DFT results

| Crystal | Space group | Method | Remark | net spin moment [μB/atom] |
|---|---|---|---|---|
| monoclinic Sc5Ru | No. 12 | DFT-r2SCAN | - | 0.00 |
| orthorhombic CsCuZrS3 | No. 63 | DFT-r2SCAN | - | 0.00 |
| cubic Zr2MoRu | No. 225 | DFT-r2SCAN | - | 0.00 |
| rhombohedral Ti3N2 | No. 167 | DFT-PBEsol | - | 0.00 |
| tetragonal Cs2V5O13 | No. 107 | DFT-r2SCAN | - | 0.00 |
| tetragonal MgSc2S3 | No. 139 | DFT-r2SCAN | - | 0.00 |
| monoclinic Hf2O(AsO4)2 | No. 12 | DFT-r2SCAN | - | 0.00 |
| Al4GeC4 | P63mc | r2SCAN+rVV10 | - | 0.00 |
| tetragonal Ni7InAs2 | No. 139 | r2SCAN+rVV10 | - | 0.00 |
| rhombohedral KBOC | No. 160 | r2SCANh | - | 0.00 |
| cubic MgRhSb | No. 216 | DFT-r2SCAN | - | 0.00 |
| rhombohedral ZnInPS | No. 160 | DFT-HSE06 | - | 0.00 |
| orthorhombic CaDyScSe4 | No. 62 | DFT-r2SCAN | 4f moments left out | 0.00 |
| Ti4CO | I41md | DFT-r2SCAN | - | 0.00 |
| hexagonal strontium disilicide | No. 191 | DFT-r2SCAN | - | 0.00 |
| ScTiRu2 | Fm-3m | DFT-r2SCAN | - | 0.00 |